First-principles data

- an adlayer of PhEt on Mo(110), 1.12 nm² cell, PhEt: ethylbenzene: RPBE//rev-vdW-DF2 (remark: not checked against measurements) E_ads per adsorbate at 0.9 nm⁻² (average, negative = bound) -0.81 eV, E_ads per adsorbate at 1.8 nm⁻² (average, negative = bound) -0.63 eV, E_ads per adsorbate at 2.7 nm⁻² (average, negative = bound) 0.15 eV